Σ43 (761)[-111] symmetric tilt grain boundary in fcc Cu
functional: r²SCAN
min. Cu-Cu interatomic distance, d_min: 2.26 Å